Computed values

Task: estimate the OFR2 result for Zr3NbTi4Ge4 (zirconium niobium titanium germanide) [#38] (remark: doubtful: it includes the strain energy of another functional's geometry).
Answer: NbTiGe–ZrTiGe mixing energy (I4/mmm endmembers as reference) -0.804 meV/atom

Q: What does HISS give for ZrNbTi2Ge2 [I4mm] (remark: doubtful: this method may have relaxed the cell to another structure than the given one)?
A: The NbTiGe–ZrTiGe mixing energy (I4/mmm endmembers as reference) is 0.902 meV/atom.